Computed values

Within DSH, Vac(Si) (q = 0) (next to 3 Ge and 1 Si) in ordered Ge₀.₃₇₅Si₀.₆₂₅ in I-42m, no. 121 (64 atoms per supercell) (remark: doubtful) is found to have a net spin moment of the cell of 2 μB.
The (100) face of LaPdSn₂ in Cmcm, no. 63 (11.2-Å-thick slab) was studied in MACE-MPA-0 (machine-learned potential), where its surface energy equals 0.85 J/m².
Vac(La) (q = 0) (site 2 of 5) in La₁₂AgAl₃ in P4/mmm, no. 123 (32-atom simulation cell, with respect to the elemental phases) was studied in r2SCAN+rVV10+SOC (remark: doubtful: it includes the strain energy of another functional's geometry), where its formation energy equals 1.40 eV.
Within PBEsol+DMFT, VFe₄Ga₃ in I4/mmm, no. 139 is found to have a largest lasting moment of a d shell in the paramagnet of 0.441 μB and a largest instantaneous moment of a d shell of 1.754 μB.
Vac(Hf) (q = 0) (3-fold site) in Hf₄ZnN₂ in P2₁/m, no. 11 (28-atom simulation cell, with respect to the elemental phases) was studied in DFT-PBEsol, where its formation energy equals 3.08 eV.
In(Ge) (site 4 of 5) in ordered Sn₀.₁Ge₀.₉ in Cm, no. 8 (on 1 of 27 sublattice sites) was studied in GFN1-xTB (tight binding), where its density of states within about 0.4 eV of the Fermi level equals 0.170 states/eV per atom.
Within DFT-HSE06, Cl(O) in calcium zirconium oxide in R-3, no. 148 (on 1 of 18 sublattice sites) is found to have a calculated widest gap near the Fermi level of 5.374 eV and a calculated gap between filled and empty levels of 0.000 eV.
Within DFT (LDA), Vac(As) (q = 0) (site 2 of 4) in Ga₇P₃As₄ in Imm2, no. 44 (28-atom simulation cell, with respect to the elemental phases) (remark: doubtful: it includes the strain energy of another functional's geometry) is found to have a formation energy of 3.11 eV.
A nanosheet of InAsS₃ was studied in DFT-PBEsol, where its ionization potential equals 5.78 eV.
Within mBEEF, the (110) face of ScTi₂Ru₃ in P4/mmm, no. 123 (8.7-Å-thick slab) is found to have a work function of 4.36 eV.
Within DFT (LDA), Vac(La) (q = 0) in La₃ScO in Pm-3m, no. 221 (35 atoms per supercell) is found to have a density of states within about 0.4 eV of the Fermi level of 1.051 states/eV per atom.
The (110) surface of Nb2WMo in Fm-3m (4.5 Å film) was studied in DFT-r2SCAN, where its mean distance to the nearest neighbour equals 2.653 Å, its distance between the film's outermost nuclei equals 2.201 Å and its shortest distance between two atoms equals 2.652 Å.
Within SG4, ordered Ba₀.₅Sr₀.₅O in P4/mmm, no. 123 is found to have a volume of 19.0 Å³ per atom.
The (110) face of MnCo₄Al₅ in P4/mmm, no. 123 (4.0-Å-thick slab) was studied in DFT-HSE06, where its calculated band gap equals 0.00 eV.
Within r2SCAN+rVV10, the (100) face of NiSi₂P₃ in Imm2, no. 44 (5.2-Å-thick slab) is found to have a work function of 5.22 eV.
The (001) face of bismuth oxyselenide in C2/c, no. 15 (5.7-Å-thick slab) was studied in DFT-r2SCAN, where its surface energy equals 0.39 J/m².
Within DFT (LDA), La₂Fe₄AsPN₂ in Amm2, no. 38 is found to have a density of states within about 0.4 eV of the Fermi level of 0.899 states/eV per atom, a spin polarisation near the Fermi level of -30.69 % and a largest spin moment on one atom of 1.875 μB.
The (11-20) face of MgCuAs in P3m1, no. 156 (8.2-Å-thick slab) was studied in HSE03 (remark: doubtful: it includes the strain energy of another functional's geometry), where its surface energy equals 0.78 J/m².
A nanosheet of InGa₅TeSe₅ in Cm, no. 8 (1 ML) was studied in rVV10, where its calculated smallest direct gap equals 1.371 eV.
A neutral Te vacancy in a sheet of InTe (36-atom cell) was studied in DFT (LDA), where its ionization potential equals 5.36 eV.
Within SG4, the (11-20) face of Ba₂AgCu in R3m, no. 160 (4.6-Å-thick slab) is found to have a density of states within about 0.2 eV of the Fermi level of 0.618 states/eV per atom.
Zr₄Ta₂Si₅ in C2/m, no. 12 was studied in MACE-MPA-0 (machine-learned potential), where its formation energy equals -0.42 eV per atom.
In(Ga) (q = 0) (site 1 of 2) in In₂GaSe₂S in P3m1, no. 156 (36-atom simulation cell, with respect to the elemental phases) was studied in DFT-r2SCAN (remark: doubtful: it includes the strain energy of another functional's geometry), where its formation energy equals -0.03 eV.
Within DFT-r2SCAN, In(Y) in rock-salt yttrium mononitride (on 1 of 16 sublattice sites) is found to have a lattice constant a of 4.883 Å, a mean distance from the doped site to its 6 nearest neighbours of 2.463 Å and a change in volume per atom of -0.787 %.
Within PET-OMat-S (machine-learned potential), the (010) face of Pt₂B in Pnnm, no. 58 (5.6-Å-thick slab) is found to have a surface energy of 1.72 J/m².
Ru(Nb) in Mg₂ScNbO₆ in R3, no. 146 (on 1 of 4 sublattice sites) was studied in TM (remark: doubtful: it includes the strain energy of another functional's geometry), where its substitution energy equals 6.71 eV.
The (11-20) face of CaPdCuZn in R3m, no. 160 (8.5-Å-thick slab) was studied in vdW-DF-C09 (remark: doubtful: it includes the strain energy of another functional's geometry), where its surface energy equals 1.44 J/m².
Ag(Cu) in PtNiCuAl₃ in P3m1, no. 156 (on 1 of 6 sublattice sites) was studied in HISS, where its density of states within about 0.4 eV of the Fermi level equals 0.197 states/eV per atom.
Within DFT-r2SCAN, HfGe in Fm-3m, no. 225 is found to have a lattice constant a of 5.417 Å.
La₆RuSn₂ in P-62m, no. 189 was studied in DFT-r2SCAN, where its density of states within about 0.2 eV of the Fermi level equals 1.071 states/eV per atom.
The (11-20) surface of VSnO2 in R-3m (4.6 Å film) was studied in DFT-HSE06 (remark: doubtful), where its work function equals 4.10 eV.
Within DFT-PBEsol, In(Tl) in TlPdF₃ in Pm-3m, no. 221 (on 1 of 8 sublattice sites) is found to have a substitution energy of 0.45 eV.